First-principles data

| Compound | Case | Method | Remark | Hf 4f7/2 BE (vs. E_vac of the adsorbate-free surface, one-point calibration to experiment) [eV] |
|---|---|---|---|---|
| hydroxylated (-111) surface of monoclinic HfO2 with 2.3 terminal and 2.3 bridging OH groups per nm² | surface Hf atom (bonded to 6 O and H; 1.6 Å below the adsorbate-free surface's top heavy atom; one of 2 alike) beside intact adsorbed SiH4, adsorbate coverage of 0.76 per nm² | HSE06 ΔSCF on r²SCAN+rVV10 geometries | its lab check passed, but had no case like this; its calibration, in a metal, may not carry over; less sure for a transition metal in a compound | 21.37 |